Calculated properties

La2In (Cmcm) by DFT (r2SCAN) -> interband ε2 at 3 eV 10, interband ε2 at 5 eV 6.8
Al₂NbHf₃C₂ (P3m1) by DFT (r2SCAN) -> closest Nb–C contact distance 2.22 Å, closest Hf–C contact distance 2.24 Å, closest Nb–Al contact distance 2.89 Å, closest Hf–Al contact distance 2.98 Å
Ga₅RuLa (P4/mmm), 99Ru Mössbauer effect by DFT (r2SCAN) -> isomeric shift of ruthenium referred to Ru metal -0.34 mm/s, Mössbauer quadrupole coupling of ruthenium -0.04 mm/s, Vzz(Ru) -0.53 ×10²¹ V/m², quadrupole asymmetry parameter for ruthenium 0.00
Na3LiTh2Se6 (C2/m) by r2SCAN+rVV10 shifted to the HSE06 gap -> refractive index extrapolated to infinite wavelength 2.36, high-frequency relative permittivity 5.55, refractive index at 589 nm 2.51, double refraction at long wavelengths 0.115, birefringence Δn at 589 nm 0.149, constringence 11
LiLa2Rh4P3 (P-4m2) by DFT (r2SCAN) -> closest Rh–P contact distance 2.34 Å, closest Li–Rh contact distance 2.44 Å, closest La–Rh contact distance 3.08 Å
Ca2MnNbO6 (P21/m) by r2SCAN+U -> band gap pressure coefficient -17.7 meV/GPa, calculated band gap volume deformation potential 2.74 eV, calculated logarithmic volume derivative of the minimum direct bandgap 2.64 eV, d ln μ/d ln V of the magnetic moment μ 0.27, incompressibility K 154 GPa
InLa₂Se (Cmcm) by r2SCAN+rVV10 -> density of states at the Fermi level 0.61 per eV per atom
CuPd₃Zr₈ (P4/mmm) by DFT (r2SCAN) -> optical dielectric constant (real part, 633 nm) -5.2, Im(ε) at 633 nm 29
Na₃Eu₂B₃O₉ (Amm2) by DFT (r2SCAN) -> net magnetic moment μ 0.00 μB/atom
Na2PbBr4 (Cmmm) by DFT (r2SCAN) -> r2SCAN gap without SOC 3.65 eV
PdNiCo₂N (P4/mmm) by DFT (r2SCAN) -> average Co Bader charge 0.70 e, average Ni Bader charge 0.47 e, average Pd Bader charge -0.49 e, average N Bader charge -1.37 e
OsNa₃N₃ (Cmcm) by r2SCAN shifted to the HSE06 gap -> photon energy hν at the 1 per micron onset of direct absorption 3.77 eV, calculated absorption onset relative to the band gap 0.49 eV, photon energy hν at the 10 per micron onset of direct absorption 4.09 eV, direct absorption coefficient at 589 nm 0.00 per μm, maximum theoretical PV efficiency for a 0.5-micrometer-thick absorber (direct absorption only) 1.1 %
ScCuLa₂S₅ (Pnma) by DFT (r2SCAN) -> electron effective mass m* 0.63 m0
H₁₄SiC₄N₂F₆ (P1̄) by r2SCAN+rVV10 -> enthalpy of formation -1.14 eV atom⁻¹
ordered Pb₂AsS₃I₀.₅Cl₀.₅ (Pmn2₁) by DFT (r2SCAN) -> r2SCAN gap without SOC 2.09 eV
HfNi5 (F-43m) by DFT (r2SCAN) -> saturation magnetisation μ_0M_s 0.24 T, DOS spin polarization at EF -59 %
Ti3Ni3PdAs4 (Pm) by DFT (r2SCAN) -> 4s-projected electron count per As site in the occupied bands 1.6, occupied As 4s band centre relative to EF -12.26 eV, 4p-projected electron count per As site in the occupied bands 3.9, occupied As 4p band centre relative to EF -4.43 eV
BiAlRhO6 (P-31c) by DFT (r2SCAN) -> Vzz(Bi) -8.38 ×10²¹ V/m², quadrupole asymmetry parameter for bismuth 0.00, size of the Bi NMR quadrupolar coupling CQ 85.5 MHz, highest Bi NQR frequency 14.3 MHz, Vzz(Al) 0.31 ×10²¹ V/m², quadrupole asymmetry parameter for aluminum 0.00
Zn₂GdCeAs₂O₂ (P4mm) by r2SCAN shifted to the HSE06 gap -> refractive index extrapolated to infinite wavelength 2.85, high-frequency relative permittivity 8.12, refractive index at 589 nm 3.14, double refraction at long wavelengths 0.152, birefringence Δn at 589 nm 0.074, photon energy hν at the 1 per micron onset of direct absorption 1.52 eV
CuNi₅Si₃ (P6₃/mcm) by DFT (r2SCAN) -> density of states at the Fermi level 0.39 per eV per atom
Rb3Tl3CaCl8 (R-3m) by r2SCAN with spin–orbit coupling -> hole-band spin splitting 0.00 meV, spin-splitting parameter α of the valence band 0.00 eV Å, spin-orbit-induced spin splitting in the conduction band 0.00 meV, spin-splitting parameter α of the conduction band 0.00 eV Å
Al₂Au₂Ca (I4/mmm) by DFT (r2SCAN) -> average Ca Bader charge 1.46 e, average Au Bader charge -2.44 e, average Al Bader charge 1.71 e
Ca₅As₃F (I4/mcm) by r2SCAN with spin–orbit coupling -> hole-band spin splitting 0.00 meV, spin-splitting parameter α of the valence band 0.00 eV Å, spin-orbit-induced spin splitting in the conduction band 0.00 meV, spin-splitting parameter α of the conduction band 0.00 eV Å
UCs₂B₂O₇ (C2/c) by DFT (r2SCAN) -> closest B–O contact distance 1.35 Å, closest U–O contact distance 1.85 Å, closest Cs–O contact distance 3.01 Å